First-principles data

| crystal | space group | case | theory | remark | result |
|---|---|---|---|---|---|
| HfNi2Ga | No. 225 | (110)-oriented surface, film 8.5 angstroms in thickness | r²SCAN | - | electronic DOS in a window of about ±0.2 eV centered on the Fermi energy 0.571 states/eV per atom |
| Rh2In2Sn | P-3m1 | (10-10) surface, 11.5 Å film | HSE06 | - | electronic DOS in a window of about ±0.2 eV centered on the Fermi energy 0.446 states/eV per atom |
| IrCu3 | No. 194 | (10-10)-oriented surface, film 4.5 angstroms in thickness | r2SCAN+D3(BJ) | - | electronic DOS in a window of about ±0.2 eV centered on the Fermi energy 0.771 states/eV per atom |
| Ba3Ga2 | - | film, in (110) orientation,, ~12 Å thick, outermost Ba replaced by Eu | PBEsol | - | electronic DOS in a window of about ±0.2 eV centered on the Fermi energy 0.953 states/eV per atom; spin polarization near E_F 11.50 %; maximum spin magnetic moment on a single atom 6.954 μ_B |
| MoCo2Pt | - | film, in (100) orientation,, ~7 Å thick, outermost Co replaced by Rh | TM | - | electronic DOS in a window of about ±0.2 eV centered on the Fermi energy 1.043 states/eV per atom; spin polarization near E_F -16.92 %; maximum spin magnetic moment on a single atom 1.312 μ_B |
| Y5Bi4Se | No. 87 | - | r²SCAN | - | electronic DOS in a window of about ±0.2 eV centered on the Fermi energy 0.232 states/eV per atom |
| Ti3VC2N2 | No. 12 | (010)-oriented surface, film 4.5 angstroms in thickness | r2SCAN+D3(BJ) | doubtful: the average over energy may be far from the value at the Fermi level itself, and can even change the other way | electronic DOS in a window of about ±0.2 eV centered on the Fermi energy 0.409 states/eV per atom |
| La3GaO | No. 12 | (110)-oriented surface, film 12.4 angstroms in thickness | HISS | - | electronic DOS in a window of about ±0.2 eV centered on the Fermi energy 0.589 states/eV per atom |